compound; symmetry; case; functional; result
Ca3PdIn3Ge2; P31m; neutral In vacancy, 27-atom cell, from the pure elements; GGA-PBEsol; defect formation energy 1.64 eV
Hf₂Nb₂Zn(110) slab; I4/mmm, #139; 9.4 Å thick film; r2SCAN meta-GGA; density of states within about 0.2 eV of the Fermi level 0.963 states/eV per atom
CuSnBiTe₃; P2₁/m, #11; -; r2SCAN meta-GGA; shortest distance between two atoms 2.493 Å
wolframite-type scandium tantalate; P2/c, #13; -; HSE06 hybrid DFT; "calculated widest gap near the Fermi level 5.833 eV; calculated gap between filled and empty levels 5.833 eV"
Zr₂TaGe₆(001) slab; C222, #21; 6.9 Å thick film; r²SCAN+rVV10; density of states within about 0.2 eV of the Fermi level 0.650 states/eV per atom
MgIrZn; C2/m; neutral Ir-on-Mg antisite, 36-atom cell; HSE06 hybrid DFT; density of states within about 0.4 eV of the Fermi level 0.387 states/eV per atom
Ta12SnAu3; Fm-3; -; r2SCAN meta-GGA; "density of states within about 0.4 eV of the Fermi level 0.846 states/eV per atom; energy of mixing from Ta3Sn and Ta3Au in the Pm-3n structure 0.420 meV/atom"
La₄In₂O; I4/mmm, #139; -; SevenNet-0 (machine-learned potential); bulk modulus 53 GPa